DFT results

amorphous SiO₂ with 4.1 OH per 100 Å² of surface, reaction [CO2]H* + RuO4 → [CO2]ORuO2(OH)* at a full inhibitor layer of HCOOH (bound by HCOOH + OH* → CHO2* + H2O; 4.1 per nm²), less one molecule per cell,, surface cell area 1.45 nm² | r2SCAN+rVV10 (remark: not checked against measurements; one patch of a glass that a learned potential made; the reference layer relaxed to a lower form; the slab has a lower form) | ETS − E(separated reactants) 0.19 eV | activation barrier from the adsorbed state 0.91 eV | ΔEr for forming the adsorbed products from the non-interacting reactants -1.84 eV